DFT results

ordered Ba0.5Sr0.5Br2 (space group P2_1/m) was studied in r²SCAN, where its E_f equals -2.48 eV per atom.

CdNaP (space group P4/nmm) was studied in HSE, where its calculated E_gap equals 0.92 eV.

Within r²SCAN, BeH2 (space group Pnma) is found to have a magnetic moment per atom of 0.00 μB/atom.

Within r²SCAN, Al3Ni8Ti5 (space group Pm-3m) is found to have a calculated density of 6.41 g/cm^3, a signed distance to the hull of all other phases (positive above) of 42 meV per atom, an energy of cohesion of 5.00 eV per atom and a DOS at E_F of 0.82 per eV per atom.

I2O5W2 (space group C2/m) was studied in r2SCANh, where its V/N equals 20.3 Å3/atom.

FRhSe3Sr2 (space group Pc) was studied in r²SCAN, where its calculated density equals 5.37 g/cm^3, its signed distance to the hull of all other phases (positive above) equals 65 meV per atom and its energy of cohesion equals 4.54 eV per atom.

Cr4FeLiS8(310) surface (space group F-43m) was studied in r²SCAN, where its E_surf equals 0.87 J m-2.

ordered Cd0.4Zn0.6O (space group P2_1) was studied in r²SCAN, where its calculated E_gap equals 0.60 eV. Experimentally, Cd0.4Zn0.6O (alloy, wurtzite, P63mc) has an optical gap of 2.95 eV (direct, electrodeposited polycrystalline film, optical transmission).

Se5Sn2Sr (space group P2_1/m) was studied in r²SCAN, where its E_f equals -0.84 eV per atom.

Hf2Si(100) surface (space group Fddd) was studied in r²SCAN, where its WF equals 4.14 eV.

AlAs3V2 (space group P3m1) was studied in r2SCAN+rVV10, where its V/N equals 18.7 Å3/atom.

H3MgNi (space group Pm-3m) was studied in r²SCAN, where its calculated density equals 3.92 g/cm^3, its signed distance to the hull of all other phases (positive above) equals 34 meV per atom, its energy of cohesion equals 2.86 eV per atom and its DOS at E_F equals 0.12 per eV per atom.

Hf2Te5 (space group P2_1/m) was studied in r2SCAN+rVV10, where its E_f equals -0.83 eV per atom.

Within r²SCAN, YCr (space group Pm-3m) is found to have a calculated density of 4.81 g/cm^3, a signed distance to the hull of all other phases (positive above) of 69 meV per atom, an energy of cohesion of 3.73 eV per atom and a DOS at E_F of 0.15 per eV per atom.

Within r²SCAN, HfScSi (space group Fmmm) is found to have a magnetic moment per atom of 0.00 μB/atom.

AlCuHg3O5 (space group P2_1/c) was studied in r2SCAN+rVV10, where its magnetic moment per atom equals 0.00 μB/atom.

TiNb4Te2S6 (space group P63/mmc) was studied in GGA-PBEsol (remark: the magnetic order is undecided), where its maximum local magnetic moment equals 0.10 Bohr magnetons, its J_s equals 0.00 T, its absolute spin polarisation at the Fermi level equals 60 % and its E(lowest non-FM order) − E(FM) equals 0.0 meV per magnetic atom.

O14Sr6 (space group C2/m) was studied in r²SCAN, where its calculated density equals 4.31 g/cm^3, its signed distance to the hull of all other phases (positive above) equals 26 meV per atom and its energy of cohesion equals 4.39 eV per atom.

Within r²SCAN, TiSiO4 (space group I41/a) is found to have a calculated density of 4.37 g/cm^3, a signed distance to the hull of all other phases (positive above) of 176 meV per atom and an energy of cohesion of 6.45 eV per atom.

Co2NbTe6 (space group P-3m1) was studied in r2SCAN+rVV10, where its E_f equals -0.29 eV per atom.

V2AuGe (space group Pmmn) was studied in r²SCAN, where its V/N equals 15.2 Å3/atom.

BiInSe3 (space group P3) (ISPIN = 1) was studied in r2SCAN+rVV10, where its calculated smallest direct band-gap energy E_g,dir equals 1.22 eV.

FH3O19P4V6 (space group P1) (element: V) was studied in PBEsol+U+V (U and V by linear response), where its maximum local magnetic moment (PBEsol+U+V) equals 2.25 Bohr magnetons.

Within r²SCAN, Fe2O4Zr (space group I-4) is found to have a calculated density of 5.95 g/cm^3, a signed distance to the hull of all other phases (positive above) of 166 meV per atom and an energy of cohesion of 6.03 eV per atom.

Within r²SCAN, OSi (space group C2) is found to have a V/N of 14.9 Å3/atom.

Within r2SCAN+rVV10, Ag4(S2O7)(SO4) (space group P1) is found to have a calculated density of 4.87 g/cm^3 and an energy of cohesion of 4.00 eV per atom.

MgNNbO5Sc2 (space group P1) was studied in r²SCAN, where its E_f equals -3.04 eV per atom.

As6Co2Fe4Li5 (space group Cmm2) (double counting: fixed, bands: pbesol, kelvin: 600) was studied in PBEsol+DMFT at 600 K with a fixed double counting, where its smaller of the magnetic-ion shares of the valence and conduction band edge states in DMFT, taken as 0 when no gap exists or a wide band sets it equals 0.00 %.

Within r²SCAN, As4CrCs2Nb (space group Fddd) (ISPIN = 1) is found to have an E_f of -0.28 eV per atom.

tetragonal spinel MnO4V2 (space group I4_1/amd) was studied in r²SCAN, where its compression modulus equals 176 GPa.

Within r²SCAN, Be4N4Si (space group P2/m) is found to have an E_f of -0.99 eV per atom.

Within r²SCAN, TiMn2N (space group I4/mmm) is found to have a compression modulus of 135 GPa.